At the r2SCAN+D3(BJ) level, Zr5VNb6 (Imm2) (remark: doubtful: it includes the strain energy of another functional's geometry) shows a VNb–ZrNb mixing energy (Fd-3m endmembers as reference) of 6.851 meV per atom.
According to DFT (PBEsol), monoclinic copper germanium sulfide (ε_biax = -1.5% in the (001) plane) has an atomic volume of 18 Å3/atom.
According to HSE06 hybrid DFT, Ca2MoO5 (C2) (under 9 GPa pressure) (remark: without LO-TO splitting) has a highest phonon wavenumber at q = 0 (without LO–TO splitting) of 868 cm⁻¹.
According to DFT (PBEsol), 4H-gold has a N(E) within ~0.2 eV of EF of 0.294 states/eV per atom and a mean magnitude of the group velocity on the Fermi surface of 12.94 10⁵ m/s.